Calculated properties

compound, case, method, remark, lowest principal static dielectric constant, intermediate principal value of the static permittivity tensor, static dielectric constant εs (largest principal component)
TiO2 in the rutile structure with Ca on 1 of the Ti sites and H on 2 of the interstitial sites in 16 formula units, "configuration: lowest energy found, geometry: stress-free, space group: P1, axes: ideal rutile with a ≤ b, single domain, 0 K, fixed strain", DFT (PBEsol), the same calculation in r2SCAN+rVV10 missed its lab check; the rutile cell can't hold a distortion that may lower it; undoped rutile TiO2 comes out much too soft, 99.5, 129, 198
rutile-type TiO2, "(111) epi film, 50% of full strain to RhO2, SG C2/m, ideal rutile axes a ≤ b, single domain, 0 K, const. strain", DFT-LDA, the same calculation in r2SCAN+rVV10 missed its lab check; its symmetry isn't settled; undoped rutile TiO2 comes out much too soft, 109, 318, 377
perovskite modification of GdScO3, "monodomain P21/m phase under -3% (001) epitaxial strain, pseudocubic axes chosen so that a ≤ b, 0 K, lattice vectors fixed", DFT (PBEsol), not checked against measurements, 19.4, 30.9, 33.0
anatase TiO2 with 2 Ga for Ti and 2 Sb for Ti in 8 formula units, "lowest arrangement found, stress-free, space group P2, the ideal anatase cell's axes a ≤ b, single domain at 0 K and fixed strain", r2SCAN+rVV10 with PBEsol's Born charges and ε∞, this method missed its lab check, 13.8, 18.6, 26.6
8-formula-unit anatase TiO2 cell containing 2 Ba_Ti and 2 oxygen vacancies (V_O), "stress-free P-1 cell, most stable atomic arrangement found, axes from the ideal anatase lattice (a ≤ b), evaluated for a single domain at 0 K with strain clamped", DFT-LDA, the same calculation in r2SCAN+rVV10 missed its lab check; the anatase cell is probably only metastable, 12.2, 16.7, 17.4
a (100) superlattice of anatase TiO2 and HfO2, "1 and 1 cation planes in turn, stress-free, space group P21/m, the ideal anatase cell's axes, single domain at 0 K and fixed strain", r2SCAN+rVV10 with PBEsol's Born charges and ε∞, this method missed its lab check, 12.4, 27.1, 46.0
perovskite modification of LaAlO3, "stress-free, space group Imma, pseudocubic axes a ≤ b ≤ c, single domain at 0 K and fixed strain", r2SCAN+rVV10 with PBEsol's Born charges and ε∞, its symmetry isn't settled, 25.3, 26.0, 27.4
perovskite modification of CaTiO3, "monodomain Pnma phase, (001) film biaxially strained by 0%, pseudocubic setting with a ≤ b, fixed-strain response at 0 K", r2SCAN+rVV10 with PBEsol's Born charges and ε∞, this method missed its lab check; functionals disagree over twofold along one direction; r2SCAN+rVV10 overestimates undoped CaTiO3's permittivity, 382, 405, 540
Zr-substituted perovskite CaTiO3 (7 Zr on Ti sites per 8 formula units), "single SQS realization, relaxed to zero stress then held at constant strain, P-1 symmetry, a ≤ b ≤ c in the pseudocubic frame, monodomain state at 0 K", DFT-LDA, the same calculation in r2SCAN+rVV10 missed its lab check; r2SCAN+rVV10 overestimates undoped CaTiO3's permittivity, 39.9, 42.5, 76.3
rutile cell of 8 TiO2 formula units with 2 Ti replaced with Ga and 1 O atom removed, "monodomain (001) epilayer, -2% biaxial strain, most stable arrangement identified, sp. gr. Cm, ideal rutile crystal axes a ≤ b, constant-strain conditions at 0 K", r2SCAN+rVV10 with PBEsol's Born charges and ε∞, this method missed its lab check; functionals disagree on whether it's polar; undoped rutile TiO2 comes out much too soft, 52.8, 74.9, 197
perovskite BaTiO3 with 1 Y for Ti and 1 Nb for Ti in 8 formula units, "lowest arrangement found, stress-free, space group Cm, pseudocubic axes a ≤ b ≤ c, single domain at 0 K and fixed strain", DFT (PBEsol), "the same calculation in r2SCAN+rVV10 missed its lab check; the cell is polar, so this may be a frozen ferroelectric's response", 24.6, 43.4, 57.0
rutile TiO2 with 6 Zr for Ti in 8 formula units, "one quasi-random cell, stress-free, space group Cm, the ideal rutile cell's axes a ≤ b, single domain at 0 K and fixed strain", DFT (PBEsol), "the same calculation in r2SCAN+rVV10 missed its lab check; the cell is polar, so this may be a frozen ferroelectric's response; undoped rutile TiO2 comes out much too soft", 34.7, 47.8, 68.1
rutile-phase TiO2 containing 1 Sb in place of Ti and 1 N in place of O per 8 formula units, "clamped single-domain crystal at 0 K, lowest-energy atomic arrangement found, optimized at zero stress, space group Imm2, referred to ideal rutile axes a ≤ b", DFT-LDA, the same calculation in r2SCAN+rVV10 missed its lab check; functionals disagree on how polar it is; undoped rutile TiO2 comes out much too soft, 88.0, 165, 167
rutile cell of 16 TiO2 formula units with 1 Ti replaced with Ca and 1 O atom removed, "lowest arrangement found, stress-free, space group Fmm2, the ideal rutile cell's axes a ≤ b, single domain at 0 K and fixed strain", DFT (PBEsol), "the same calculation in r2SCAN+rVV10 missed its lab check; the rutile cell can't hold a distortion that may lower it; the cell is polar, so this may be a frozen ferroelectric's response; undoped rutile TiO2 comes out much too soft", 28.5, 196, 213
Mg/Ta-substituted CaTiO3 in the perovskite structure (1 Ti-site Mg and 2 Ti-site Ta per 8 f.u.), "stress-free P1 cell, most stable ordering found, pseudocubic frame with a ≤ b ≤ c, single-domain state at 0 K, strain held fixed", r2SCAN+rVV10 with PBEsol's Born charges and ε∞, "this method missed its lab check; the cell is polar, so this may be a frozen ferroelectric's response; r2SCAN+rVV10 overestimates undoped CaTiO3's permittivity", 54.0, 129, 166
anatase TiO2 with 2 B for Ti and 1 O vacancy in 12 formula units, "lowest arrangement found, stress-free, space group P1, the ideal anatase cell's axes a ≤ b, single domain at 0 K and fixed strain", r2SCAN+rVV10 with PBEsol's Born charges and ε∞, this method missed its lab check, 19.0, 34.0, 36.2
"anatase-type TiO2 with 4 substitutional Ta and 1 vacancy, all on the Ti sublattice, per 16-formula-unit cell", "stress-free P-4m2 cell, most stable atomic arrangement found, axes from the ideal anatase lattice (a ≤ b), evaluated for a single domain at 0 K with strain clamped", r2SCAN+rVV10 with PBEsol's Born charges and ε∞, this method missed its lab check; functionals disagree over twofold along one direction; functionals disagree on whether it's polar, 23.3, 112, 112
Ba-substituted perovskite SrTiO3 (3 Ba on Sr sites per 8 formula units), "one quasi-random cell, stress-free, space group Cm, pseudocubic axes a ≤ b ≤ c, single domain at 0 K and fixed strain", DFT (PBEsol), "the same calculation in r2SCAN+rVV10 missed its lab check; functionals disagree over twofold along one direction; the cell is polar, so this may be a frozen ferroelectric's response; omits the quantum motion that keeps real SrTiO3 non-polar", 78.2, 164, 181
NaCl-type MgO with 2 Be substituted for Mg per 16 formula units, "one quasi-random cell, (111) film at +1% biaxial strain, space group P1, pseudocubic axes a ≤ b ≤ c, single domain at 0 K and fixed strain", r2SCAN+rVV10 with PBEsol's Born charges and ε∞, "this method missed its lab check; r2SCAN+rVV10 misses the rise in permittivity seen in real (Be,Mg)O films", 9.42, 9.93, 10.6
rutile-phase TiO2 containing 1 Ta in place of Ti and 1 N in place of O per 8 formula units, "T = 0 K, single domain, strain fixed at the zero-stress geometry, most favorable configuration found, SG Cm, ideal rutile cell axes, a ≤ b", r2SCAN+rVV10 with PBEsol's Born charges and ε∞, "this method missed its lab check; the cell is polar, so this may be a frozen ferroelectric's response; undoped rutile TiO2 comes out much too soft", 128, 135, 183
rutile TiO2/SiO2 (001) superlattice, "5 cation layers alternating with 1, unstressed C2/m phase, parent rutile axes with a ≤ b, single-domain state at 0 K, strain held fixed", DFT-LDA, the same calculation in r2SCAN+rVV10 missed its lab check; undoped rutile TiO2 comes out much too soft, 73.9, 79.1, 123
rutile-type TiO2, "monodomain P21/c phase in a (101) film epitaxially constrained to the RuO2 lattice, referred to ideal rutile axes, fixed strain, T = 0 K", DFT (PBEsol), the same calculation in r2SCAN+rVV10 missed its lab check; functionals disagree over twofold along one direction; undoped rutile TiO2 comes out much too soft, 191, 272, 630
rutile TiO2 with 1 Al for Ti and 1 Cl for O in 8 formula units, "lowest arrangement found, stress-free, space group Cm, the ideal rutile cell's axes a ≤ b, single domain at 0 K and fixed strain", DFT (PBEsol), "the same calculation in r2SCAN+rVV10 missed its lab check; the cell is polar, so this may be a frozen ferroelectric's response; undoped rutile TiO2 comes out much too soft", 28.5, 84.8, 94.0
rutile TiO2 with 4 interstitial H and 1 Ti vacancy in 8 formula units, "configuration: lowest energy found, geometry: stress-free, space group: P1, axes: ideal rutile with a ≤ b, single domain, 0 K, fixed strain", r2SCAN+rVV10 with PBEsol's Born charges and ε∞, this method missed its lab check; undoped rutile TiO2 comes out much too soft, 56.1, 60.1, 96.8